Computed values

We ran DFT (PBEsol) on CaBaGe4O10 (P1, No. 1) (remark: doubtful: the cell and its end members may not have kept one structure) and found that its alloy formation enthalpy from the P-1 parent compounds CaGe2O5 and BaGe2O5 is 9.773 meV/atom.